DFT results

At the r2SCAN level, Zn-site W near the a-HfO2/a-InGaZn4O7 interface (a-InGaZn4O7 side of interface 1, d = 2.7 Å) (remark: one site in one model; shallow levels aren't counted; includes a wider rearrangement of the stack) shows a stable charge across the gap of amorphous InGaZn4O7 of 4 e.